Computed values

monoclinic W5Mo7 in P2/m, under biaxial strain of +1% in the (001) plane
functional: EAM (force field)
E_strain: 4.852 meV per atom
mean in-plane stress (negative in compression): 4.870 GPa

tetragonal FePt6Ni in P4/mmm, under biaxial strain of -2% in the (001) plane
functional: DFT (PBEsol)
volume: 13.9 Å3/atom